Simulation summary

crystal	symmetry	method	result
tetragonal GaInMg2	P4/mmm	DFT-r2SCAN	average QTAIM charge of Mg 1.48 e; average QTAIM charge of In -1.24 e; average QTAIM charge of Ga -1.73 e
Rb2TlTaO4	I-4	DFT-r2SCAN	average QTAIM charge of Rb 0.86 e; average QTAIM charge of Tl 0.73 e; average QTAIM charge of Ta 2.73 e; average QTAIM charge of O -1.29 e
trigonal ScYC	P3m1	r²SCAN+rVV10	average QTAIM charge of Y 1.23 e; average QTAIM charge of Sc 1.16 e; average QTAIM charge of C -2.39 e
Sr2PdIn	R3m	r²SCAN+rVV10	average QTAIM charge of Sr 1.06 e; average QTAIM charge of Pd -1.40 e; average QTAIM charge of In -0.72 e
monoclinic Pd7Hg3Ba2O14	C2/m	DFT-r2SCAN	average QTAIM charge of Ba 1.65 e; average QTAIM charge of Hg 0.74 e; average QTAIM charge of Pd 1.09 e; average QTAIM charge of O -0.94 e
tetragonal EuRbBr3	I4/mcm	r²SCAN+rVV10	average QTAIM charge of Rb 0.88 e; average QTAIM charge of Eu 1.52 e; average QTAIM charge of Br -0.80 e
NbCoNi4	F-43m	DFT-r2SCAN	average QTAIM charge of Nb 1.35 e; average QTAIM charge of Co 0.08 e; average QTAIM charge of Ni -0.36 e
monoclinic Pd2Ba2Sb	C2/c	r²SCAN+rVV10	average QTAIM charge of Ba 1.18 e; average QTAIM charge of Pd -0.80 e; average QTAIM charge of Sb -0.77 e
triclinic C16H22N8NiO10	P-1	r²SCAN+rVV10	average QTAIM charge of Ni 1.37 e; average QTAIM charge of C 0.38 e; average QTAIM charge of O -1.27 e; average QTAIM charge of N -0.46 e; average QTAIM charge of H 0.41 e
monoclinic CdBF4I	C2/m	r²SCAN+rVV10	average QTAIM charge of Cd 1.18 e; average QTAIM charge of B 2.52 e; average QTAIM charge of I -0.30 e; average QTAIM charge of F -0.85 e
MgMo2O5	Cmcm	r²SCAN+U	average QTAIM charge of Mg 1.77 e; average QTAIM charge of Mo 2.34 e; average QTAIM charge of O -1.29 e
tetragonal MoW4Cu5Sr10O30	I4/m	r²SCAN+U	average QTAIM charge of Sr 1.65 e; average QTAIM charge of Cu 1.28 e; average QTAIM charge of W 3.16 e; average QTAIM charge of Mo 2.88 e; average QTAIM charge of O -1.28 e
rhombohedral NiGeO3	R-3	r²SCAN+U	average QTAIM charge of Ni 1.36 e; average QTAIM charge of Ge 2.52 e; average QTAIM charge of O -1.29 e
ScPaV2O8	I-4	DFT-r2SCAN	average QTAIM charge of Sc 2.17 e; average QTAIM charge of Pa 3.04 e; average QTAIM charge of V 2.16 e; average QTAIM charge of O -1.19 e
cubic IrYCa	F-43m	DFT-r2SCAN	average QTAIM charge of Ca 1.22 e; average QTAIM charge of Y 1.51 e; average QTAIM charge of Ir -2.73 e
tetragonal CoGe4	I4/mmm	DFT-r2SCAN	average QTAIM charge of Co -0.22 e; average QTAIM charge of Ge 0.05 e
tetragonal CoAg5F8	I-4	r²SCAN+U	average QTAIM charge of Ag 0.86 e; average QTAIM charge of Co 1.56 e; average QTAIM charge of F -0.73 e
monoclinic C16H14K2N6O5	C2	r²SCAN+rVV10	average QTAIM charge of K 0.89 e; average QTAIM charge of C 0.36 e; average QTAIM charge of O -1.30 e; average QTAIM charge of N -0.53 e; average QTAIM charge of H 0.16 e
rhombohedral Fe8NbHf3	R3m	DFT-r2SCAN	average QTAIM charge of Hf 1.34 e; average QTAIM charge of Nb 0.75 e; average QTAIM charge of Fe -0.60 e
rhombohedral PdBaF6	R-3m	DFT-r2SCAN	average QTAIM charge of Ba 1.79 e; average QTAIM charge of Pd 1.90 e; average QTAIM charge of F -0.61 e
Y3Mg3PdCuGa	P-6	DFT-r2SCAN	average QTAIM charge of Y 1.54 e; average QTAIM charge of Mg 1.28 e; average QTAIM charge of Pd -2.85 e; average QTAIM charge of Cu -3.11 e; average QTAIM charge of Ga -2.51 e
tetragonal Bi2SnY4	I-42d	r²SCAN+rVV10	average QTAIM charge of Y 1.48 e; average QTAIM charge of Sn -2.18 e; average QTAIM charge of Bi -1.87 e
triclinic MoTbO4Br	P-1	DFT-r2SCAN	average QTAIM charge of Tb 2.25 e; average QTAIM charge of Mo 2.77 e; average QTAIM charge of O -1.08 e; average QTAIM charge of Br -0.70 e
tetragonal Th2BiN2	I4/mmm	DFT-r2SCAN	average QTAIM charge of Bi -1.14 e; average QTAIM charge of Th 2.30 e; average QTAIM charge of N -1.73 e